At the r²SCAN level, Ar diffusing interstitially in 3C-silicon carbide (path: the lowest for long-range travel, charge 0) (remark: not checked against measurements) shows a diffusion energy barrier of 1.67 eV, an activation volume for migration (positive when the barrier increases with pressure) of 3.1 Å^3, a lowest slope of migration energy vs. tensile biaxial strain in the (001) plane among hop orientations of -83 meV/%, a highest slope of migration energy vs. tensile biaxial strain in the (001) plane among hop orientations of -29 meV/%, a minimum strain derivative of the migration barrier over orientations, uniaxial stress along [110] (tensile strain positive) of -178 meV/% and a maximum strain derivative of the migration barrier over orientations, uniaxial stress along [110] (tensile strain positive) of 90 meV/%.

According to rev-vdW-DF2//r2SCAN+rVV10, the reaction Mo(CO)6 → Mo(CO)5* + CO* at a full inhibitor layer of hexafluoroacetylacetone (enol) (bound by Hhfac → C5HO2F6* + ½ H2; 2.0 per nm²) on bare W(110) (1.48 nm² cell) (remark: not checked against measurements; the inhibitors move aside, over an unknown barrier) has a ΔE$_{rxn}$ (separated reactants → adsorbed products) of -0.67 eV.

At the dielectric-dependent range-separated hybrid r2SCAN level, N-for-S substitution in a suspended 2H Janus WSSe monolayer (remark: such values missed their lab check) shows an ε(+/0) − E$_{v}$ of 0.26 eV, an E$_{c}$ − ε(+/0) of 2.51 eV, a (+1/0) charge transition level relative to the vacuum level of -5.86 eV, an ε(0/-) − E$_{v}$ of 1.29 eV, an E$_{c}$ − ε(0/-) of 1.47 eV and a (0/-1) charge transition level relative to the vacuum level of -4.82 eV.

According to GGA-PBEsol, the band of the antisymmetric Si-C stretch of CH3 bonded to Si (mixed with the rock of CH3 bonded to Si; one mode per cell) at the reacting site after the step O-H* + SiMe3(NMe2) → O-SiMe3* + HNMe2 on hydroxylated ($\bar{1}$11) surface of monoclinic ZrO$_{2}$ with 4.5 bridging OH groups per nm² (computational cell 1.3 nm² in area) (remark: such values missed their lab check in r2SCAN+rVV10; the product may have lower forms) has a harmonic normal-mode frequency of 659 cm^-1.

According to r2SCAN+rVV10, the reaction SiH2Cl2(g) → SiH2Cl* + Cl* (dissociative adsorption) at the two atoms of one dimer (bare Ge and bare Ge) on otherwise H-saturated Ge(001)(2×1) (slab model with a 2.56 nm² lateral cell) has a new Si-Ge bond length in the product of 2.37 Å and a new Cl-Ge bond length in the product of 2.20 Å.

According to transition-state theory with Eckart tunneling on PBE0-D3(BJ)//ωB97X-D3(BJ), the gas-phase reaction Ru(C2H5)Cp(CO) + C6H5OH → RuH(OC6H5)(C2H5)Cp(CO) (second reactant: a molecular model of a phenolic hydroxyl; surface modeled: an oxidised carbon mask, or a resist) (remark: not checked against measurements) has a log₁₀ of the second-order rate constant (cm³ molecule⁻¹ s⁻¹) in the infinite-pressure limit at 100 °C of -27.3, a log₁₀ of the second-order rate constant (cm³ molecule⁻¹ s⁻¹) in the infinite-pressure limit at 200 °C of -25.0, a log₁₀ of the second-order rate constant (cm³ molecule⁻¹ s⁻¹) in the infinite-pressure limit at 300 °C of -23.4 and a log₁₀ of the second-order rate constant (cm³ molecule⁻¹ s⁻¹) in the infinite-pressure limit at 400 °C of -22.2.

According to r²SCAN, the vacancy-vacancy pair (VSi–VSi) in diamond cubic silicon (μ$_{tot}$(q = 0) = 0 μB, μ$_{tot}$(q = -1) = 1 μB) (remark: may be a broken-symmetry spin state; the spin is unsure; from an extrapolated curve; such barriers missed their lab check, and real ones can be far lower) has a height of the crossing point above the initial-state minimum in the configuration coordinate diagram, electron capture at q = 0 of 0.05 eV.

At the r2SCAN+rVV10 level, a gain peak (mostly the N-H stretch of hydrogen-bonded NH bonded to Hf and Si) in the infrared difference spectrum (after less before, reacting groups only, field normal to the surface, 20 cm-1 line width) of the step N-H* + Hf(MeCp)2Me(OMe) → N-Hf(MeCp)2(OMe)* + CH4 on (0001) face of beta-Si$_{3}$N$_{4}$ carrying 6.0 NH$_{2}$ sites and 6.0 NH sites per nm² (computational cell 1.5 nm² in area) (remark: not checked against measurements; the product may have lower forms) shows a per-cell gain in infrared absorption intensity, given as that of one equally tall line of 60 km/mol.

At the r2SCAN-D4//ωB97X-D3(BJ) level, the electron-attachment-induced fragmentation of vapor-phase MgCl(SH) into Mg(SH)⁻ and neutral Cl (remark: not checked against measurements) shows a 0 K thermochemical threshold energy of 3.46 eV.

At the scalar-relativistic LDA level, an isolated pair of neutral Na and Hg atoms (lowest electronic state found, spin-unrestricted) (remark: unlike r2SCAN's) shows an excess of α over β electrons at an interatomic distance of 0.8 Å of 1 and an excess of α over β electrons at an interatomic distance of 1.1 Å of 1.

At the r2SCAN + a Boltzmann size-effect model level, B19 MoIr (single-crystalline, (111) top surface, in-plane current with I ⟂ [1$\bar{1}$0], specularity parameter p = 0 at all surfaces) (remark: not checked against measurements; its bulk resistivity comes from a calculation that missed its lab check; the phonons aren't converged) shows a square-wire resistivity at 295 K and 5 nm linewidth of 26.8 micro-ohm cm, a square-wire resistivity at 295 K and 10 nm linewidth of 18.9 micro-ohm cm and a square-wire resistivity at 295 K and 20 nm linewidth of 15.0 micro-ohm cm.

At the transition-state theory on rev-vdW-DF2//r2SCAN+rVV10 level, the etch step (*O)SiF3 + FNO(g) → *ONO + SiF4(g) (FNO breaking the last Si-O back bond; once the site has reacted with 2 HF) on OH-functionalized amorphous SiO$_{2}$ at 4.1 OH/nm² (Si site with initial Si-F bond lengths of 1.56, 1.57 and 1.57 Å and Si-O of 1.60 Å, cleavage of the 1.60 Å bond, 1.45 nm² surface cell) (remark: r2SCAN+rVV10 missed its lab check on barriers; a lower path may exist; one patch of a glass that a learned potential made; one site of one small amorphous model; the products lie above the transition state; the surface is metastable, as it has a lower form) shows a common logarithm of the rate in s⁻¹ per empty site for crossing the barrier from the gas at 1 Torr and 25 °C of 0.4, a common logarithm of the rate in s⁻¹ per empty site for crossing the barrier from the gas at 1 Torr and 250 °C of 0.9, a common logarithm of the rate in s⁻¹ per empty site for crossing the barrier from the gas at 1 Torr and 600 °C of 1.3, a log10 k (k in s⁻¹, reaction from the adsorbed state, 25 °C) of 5.1, a log10 k (k in s⁻¹, reaction from the adsorbed state, 250 °C) of 7.8 and a log10 k (k in s⁻¹, reaction from the adsorbed state, 600 °C) of 9.2.

According to r²SCAN, a Ga atom (bonded to 4 O; 3.52 Å from the defect) at an O vacancy holding one H (charge +1; as H on metal; the missing O was bonded to 1 In, 1 Ga and 1 Zn; nearest metals Ga at 1.6 Å, Zn at 2.1 Å, In at 2.5 Å, Zn at 3.0 Å and In at 3.6 Å) in a-InGaZnO$_{4}$ (low density, 5.24 g/cc) (remark: such values missed their lab check; a learned potential made the glass) has a quadrupole interaction constant C_Q of the ⁷¹Ga nucleus of 11.0 MHz and a η (EFG) of 0.47.

At the r2SCAN+rVV10 level, adsorbed W(CO)$_{6}$ on a fluorinated wz-ZnO (10$\bar{1}$0) surface carrying 11.9 F atoms per nm² (molecularly adsorbed at 0.75 per nm²) (remark: not checked against measurements; the surface is metastable, as it has a lower form) shows an energy of adsorption, negative when adsorption is favorable of -0.76 eV.

At the CCSD(T)//ωB97X-D3(BJ) level, the electron-attachment-induced fragmentation of vapor-phase HfFCl$_{3}$ into HfCl$_{3}$⁻ and neutral F (remark: not checked against measurements) shows a 0 K thermochemical threshold energy of 5.42 eV.

At the GGA-PBEsol level, BaSi (barium monosilicide) [Cmcm] (crystal structure from r2SCAN, cell edges c, a, b in order of increasing length) shows a v$_{F}$ (Fermi-surface average) of 4.22 ×10⁵ m/s.

At the ωB97M-V//ωB97X-D3(BJ) level, the gas-phase dissociative ionization e⁻ + MgCl(NEt2) → Mg(NEt2) + Cl⁺ + 2 e⁻ (remark: not checked against measurements) shows a 0 K thermochemical threshold energy of 18.01 eV.

At the PW6B95-D3(BJ)//ωB97X-D3(BJ) level, the pre-reaction complex of the gas-phase oxidative addition IrCl(CO)$_{2}$ + NH$_{3}$ → IrH(NH$_{2}$)Cl(CO)$_{2}$ (S = 0) (remark: not checked against measurements) shows a ΔH(298 K) relative to separated reactants of -155.5 kJ/mol.

At the PBE0-D3(BJ)//ωB97X-D3(BJ) level, the gas-phase ion-pair formation e⁻ + AlCl(NMe2) → Al(NMe2)⁺ + Cl⁻ + e⁻ (remark: not checked against measurements) shows a 0 K thermochemical threshold energy of 7.61 eV.

At the B2GP-PLYP-D3(BJ)//ωB97X-D3(BJ) level, the gas-phase dissociative electron attachment e⁻ + Zr(MeCp)Me → ZrMe⁻ + MeCp (remark: not checked against measurements; spin-contaminated) shows a 0 K thermochemical threshold energy of 4.10 eV.

According to HSE06 on r2SCAN geometries, a Ga atom (neighbours O at 1.82, 1.86 and 1.94 Å; nearest metal Zn at 2.96 Å; 1.9 Å from the defect) with the most spin in its sphere at an O vacancy (charge +1; the missing O was bonded to 2 Ga and 1 Zn; nearest metals Ga at 1.9 Å, Zn at 2.0 Å, Ga at 2.2 Å, Ga at 3.2 Å and Ga at 3.5 Å) in amorphous Ga-Zn-O with Ga:Zn = 2:1 (remark: a learned potential made the glass; this form is never the stable one in HSE06) has a s-channel spin population in the atom's projector augmented-wave sphere of 0.146 electrons, a l = 1 projected spin population in the atom's PAW augmentation sphere of 0.127 electrons and a d-projected spin population within the atomic PAW sphere of 0.008 electrons.

According to GGA-PBEsol, B-doped wurtzite Al$_{0.67}$Sc$_{0.33}$N with B on 16.7% of cation sites (Al$_{24}$Sc$_{16}$B$_{8}$N$_{48}$ SQS (one configuration), (0001) film strained biaxially by -3%, homogeneous +P to -P or reverse switching through the layered hexagonal structure) has a spontaneous polarization P$_{s}$ (half the switched charge along c) of 117.8 μC/cm2.

According to a mean-field microkinetic model on r2SCAN+rVV10//rev-vdW-DF2 (worse than guessing on published processes), ABC-type thermal ALD of TiAl (A = Ti(CH$_{3}$)Cl$_{3}$, B = AlI$_{3}$, C = H$_{2}$) on the Al-terminated γ-TiAl(110) surface (doses: 10 Pa for 2 s then 100 Pa for 10 s then 100 Pa for 10 s, with 5 s purges) (remark: this model missed its lab check; growth from the precursor alone may be false; the model has no sink for the precursor's carbon, so any that stays limits growth; saturation is unsure, as dense layers rebuild the surface; the slab's lower magnetic state isn't used; no growth of TiAl, with solid TiC favoured; that may be false, as this functional puts deposition too far uphill) has a net areal density of Al atoms added per cycle at 100 °C of 0.00 atoms/nm² and a net areal density of Ti atoms added per cycle at 100 °C of 0.00 atoms/nm².

At the r2SCAN+rVV10 level, a shorted capacitor of tetragonal (P4mm) KNbO3 (001) between Ir(001) electrodes (17 cation planes thick, ending in NbO2, fcc Ir strained to fit the film, abrupt single-domain model) (remark: the same calculation in HSE06 missed its lab check; sensitive to the k-mesh; carriers spilled into the film in r2SCAN+rVV10, so barriers and fields reflect a pinned band edge, not the interface) shows an electron Schottky barrier height with polarization pointing away from the interface of 0.21 eV, an n-type SBH (polarization into the interface) of -0.53 eV, a Schottky barrier for holes Φ$_{Bp}$ (P away from the contact) of 1.76 eV and a depth of the valence-band maximum below the electrode Fermi level (P toward the interface) of 2.51 eV.

At the LAK on r2SCAN geometries level, heavily doped InGaZnO$_{4}$ (R3m) in which 3.1×10²¹ germanium atoms per cm³ replace 25% of the zinc atoms (Ga and Zn on separate crystal planes, periodically arranged neutral dopants, cell fixed to the undoped r2SCAN one, spin-orbit interaction omitted) (remark: the same calculation in HSE06 missed its lab check) shows an electron conductivity effective mass of 0.728 m₀ and an ω$_{p}$ (unscreened) of 3.41 eV.

At the transition-state theory on rev-vdW-DF2//r2SCAN+rVV10 (no better than guessing on published processes) level, the initial uptake of HfCl4 after the inhibitor bis(dimethylamino)dimethylsilane (100 Pa; a full layer wherever it stays) on bare C54-TiSi2(001) versus amorphous SiO2 with 4.1 OH per nm² (precursor at 10 Pa) (remark: this method missed its lab check on sticking probabilities; first steps on ideal surfaces, not a film's selectivity; one patch of a glass that a learned potential made; the slab has a lower form; this approach missed its lab check on selectivity; uptake on SiO2 is rough; uptake on TiSi2(001) may be too high) shows a log₁₀(r(TiSi$_{2}$(001))/r(SiO$_{2}$)), T = 150 °C of -2.5 and a log₁₀(r(TiSi$_{2}$(001))/r(SiO$_{2}$)), T = 250 °C of 2.2.

At the r²SCAN level, Ti self-diffusion along the (10-11)[1-210] symmetric tilt grain boundary in hcp Ti (remark: this method missed its lab check) shows an E$_{f}$(Ti_i) of 1.89 eV.

At the r²SCAN level, V_O near the a-SiO$_{2}$/a-InGaZnO$_{4}$ interface, model 2 (at a depth of 1.7 Å in amorphous SiO$_{2}$ from interface 1, 2-fold coordinated by Si, E$_{F}$ = E$_{VBM}$ of a-InGaZnO$_{4}$, relative to molecular O$_{2}$) (remark: one site in one model; includes a wider rearrangement of the stack; not converged with the cell's size; not checked against measurements) shows an E$_{f}$ (q = +2) of 3.15 eV.

At the detailed balance with unit sticking on RPBE//rev-vdW-DF2 level, AlH2(hfac) adsorbed on Al-terminated θ-CuAl2(001) (hfac: hexafluoroacetylacetonate) (remark: the same calculation in rev-vdW-DF2 missed its lab check on binding energies) shows a log₁₀ of the desorption rate coefficient in s⁻¹ at 200 °C of 8.1, a log₁₀ of the desorption rate coefficient in s⁻¹ at 300 °C of 10.0 and a log₁₀ of the desorption rate coefficient in s⁻¹ at 400 °C of 11.4.

According to ωB97M-V//ωB97X-D3(BJ), gaseous WCl2Br2 (name: dibromodichlorotungsten) has a GS spin multiplicity of 3.

At the rev-vdW-DF2 level, the formation of SiI* and Me-amd* from SiIN(C(CH$_{3}$)(NCH$_{3}$))(CH$_{3}$)* on the Si-terminated (011) facet of IrSi (indexed with b < a < c) (Me-amd: N,N'-dimethylacetamidinate) shows a N–Si distance in the transition state, breaking bond of 2.44 Å, a modulus of the imaginary harmonic frequency of the transition structure on a rigid slab of 81 cm^-1, a q$_{ads}$(TS), net Bader charge of -0.14 e and a ZPVE correction to the forward barrier height of -0.06 eV.

According to HSE06 + Boltzmann transport with a constant relaxation time, α-NbPd$_{3}$ (relaxed using the r2SCAN functional) (remark: the same calculation in r2SCAN missed its lab check on Hall coefficients for a constant mean free path) has a weak-field ordinary Hall coefficient at 295 K with the magnetic field along the a axis of 2.96 ×10⁻¹⁰ m³/C, a low-field ordinary Hall coefficient R$_{H}$ at 295 K for B ∥ c of 4.31 ×10⁻¹⁰ m³/C and a direction-averaged ordinary low-field Hall coefficient R$_{H}$ at 295 K (negative for electrons) of 3.41 ×10⁻¹⁰ m³/C.